Computed values

[DD-PBE0 on HSE06 geometries] gallium(III) arsenide, N substituting for As paired with a Ga vacancy, charge -1, spin 1, about Cs symmetry, nucleus: Ga with 4 As at 2.46 to 2.49 Å, 4.5 Å from the atom with the most spin, mean of 2 alike: spin density integrated over the atom's Voronoi cell = 0.034 electrons
[r2SCAN + Boltzmann transport with a constant mean free path] BaIn₉Ir₂ (space group P6/mmm), relaxed using the r2SCAN functional (remark: not checked against measurements): transverse ordinary magnetoresistance Δρ/ρ0 (three-axis mean, B × mean free path = 100 T·nm) = 1.2 %, transverse ordinary magnetoresistance Δρ/ρ0 (three-axis mean, B × mean free path = 1000 T·nm) = 41 %, orbital contribution to the longitudinal magnetoresistance at Bλ = 100 T nm, averaged over x, y and z = 0.50 %, orbital contribution to the longitudinal magnetoresistance at Bλ = 1000 T nm, averaged over x, y and z = 17 %
[PBEsol at r2SCAN's lattice] aluminium nitride, H interstitial paired with a native N interstitial, charge 0, C1 symmetry, local vibrational mode: the 2nd highest of 4, a bend or wag of H across its bond to N: harmonic vibrational wavenumber = 1435 1/cm
[HSE06 (relaxed in HSE06) + transition-state theory with r2SCAN prefactors] an O vacancy in amorphous InGaZnO4 of low density (5.24 g/cm³), 168-atom sample no. 7 (remark: a learned potential made the glass; not checked against measurements; corrected for the glass's own relaxation; a lower path may be missing): log10 D (cm²/s) at 100 °C, q = +2 = -19.3, log10 D (cm²/s) at 200 °C, q = +2 = -15.2, log10 D (cm²/s) at 300 °C, q = +2 = -12.6, log10 D (cm²/s) at 400 °C, q = +2 = -10.8
[RPBE] fluorine atom occupying an interstitial hole at the Σ3 (112)[11̄0] symmetric tilt CSL boundary in CsCl-structure RhAl, 0.87 nm² per solute atom (remark: not checked against measurements): change in Griffith work of interfacial separation per solute atom (Rice-Wang, negative if embrittling), solute at the energetically preferred site on either fracture surface = -3.66 eV
[r2SCAN+rVV10] isolated Nb adatom on Ru(0001) (remark: this method missed its lab check on barriers; the program warned about an electronic state): minimum activation energy for surface diffusion by hopping = 0.521 eV
[r2SCAN+rVV10] Hf(OMe)4 adsorbed on amorphous SiO2 with 4.1 F per nm², molecular adsorbate, areal density 0.69 nm⁻² (remark: one small patch, and a learned potential made the glass; the surface is metastable, as it has a lower form; at best metastable, as a reacted form is lower in r2SCAN+rVV10): closest bonding distance of adsorbate Hf to surface O = 2.17 Å, closest bonding distance of adsorbate O to surface Si = 1.74 Å, largest change in hafnium-oxygen bond length on adsorption = 0.292 Å, largest change in carbon-oxygen bond length on adsorption = 0.050 Å
[harmonic transition-state theory on r2SCAN+rVV10//rev-vdW-DF2] reaction Al(CH3CH(CH2)CH3)(CH2CHCH2)* → Al(CH3CH(CH2)CH3)* + CH2CHCH2* on Al/Co-terminated CoAl(110) (remark: the same calculation in rev-vdW-DF2 missed its lab check on barriers; the slab's lower magnetic state isn't used): log10 k_fwd (s⁻¹) at 200 °C = 10.4, log10 k_fwd (s⁻¹) at 300 °C = 10.9, log10 k_fwd (s⁻¹) at 400 °C = 11.2, log10 of the backward rate constant in site⁻¹ s⁻¹ at 300 °C and unit coverages = 8.6
[LAK on r2SCAN geometries] amorphous indium zinc oxide with an atomic In:Zn ratio of 1:1, In atom (bonded to 5 O at 2.06 to 2.21 Å) (the higher in coupling of 2 such), defect-free, melt-quenched sample 2 (remark: such values missed their lab check, which had only other elements; a learned potential made the glass): ¹¹⁵In C_Q = 254 MHz
[ωB97M-V//ωB97X-D3(BJ)] the gas-phase dissociation HfH2Cl2⁻ → HfH2Cl⁻ + Cl (remark: not checked against measurements; spin-contaminated): energy of dissociation at 0 K = 5.64 eV
[CCSD(T) with measured sublimation enthalpies and rev-vdW-DF2's formation energy of the solid] Ni(PF₃)₄(g)/Si₂H₆(g) process that deposits one formula unit of solid NiSi₂ and evolves 4 PF₃(g) and 3 H₂(g): ΔH(298 K) of reaction = 0.09 eV
[PBE0-D3(BJ)//ωB97X-D3(BJ)] SbO₂Br → SbO₂ + Br (gas phase) (remark: not checked against measurements): bond dissociation energy D_0 = 2.02 eV
[r2SCAN+rVV10 with HSE06 band edges] zinc-blende InP (space group F-43m), interstitial Cr (remark: a lower state may be missing; less sure for a partly filled d or f shell; a charge may not be stable): (+2/+1) level relative to the valence band maximum = 0.17 eV, (+2/+1) level's depth below the conduction band minimum = 1.24 eV
[r2SCAN ΔSCF on r2SCAN+rVV10 geometries] bare a-Al₂O₃ surface, Cl atom (bonded to Hf, and to Al of the surface; one of 2 alike) of intact adsorbed HfCl4, θ = 0.90 nm⁻² (remark: its lab check passed, but had no case like this; one small patch, and a learned potential made the glass; at best metastable, as a reacted form is lower): Cl 2p3/2 core ionization energy (relative to the vacuum level of the surface with no adsorbate, calibrated using one experimental peak) = 205.41 eV
[HSE06 on r2SCAN geometries] amorphous In-Ga-Zn oxide (In:Ga:Zn = 2:1:1), O atom (neighbours Ga at 1.91 Å (which has 4 O), Zn at 1.96 Å (4 O), In at 2.24 Å (6 O), In at 2.33 Å (6 O); 2.3 Å from the defect) at an O vacancy (charge +2; the missing O was bonded to 1 In and 2 Ga; nearest metals In at 2.0 Å, Ga at 2.6 Å, Ga at 2.7 Å, Zn at 3.1 Å and Zn at 3.3 Å) (remark: such values missed their lab check; a learned potential made the glass; the sign means little, as η is near 1): ¹⁷O quadrupolar coupling constant C_Q = 3.64 MHz, electric-field-gradient (EFG) asymmetry η = 0.94
[r2SCAN+rVV10] otherwise clean buckled-dimer Ge(100)-p(2×2) slab with adsorbed atomic F, θ = 0.78 nm⁻²: surface preparation energy (distortion to the adsorption geometry) = 0.57 eV, interaction energy between the distorted adsorbate and distorted surface = -5.09 eV, non-local dispersion part of the adsorption energy = -0.04 eV, adsorption-induced change in zero-point energy = 0.05 eV, highest harmonic wavenumber of the adsorbate = 635 1/cm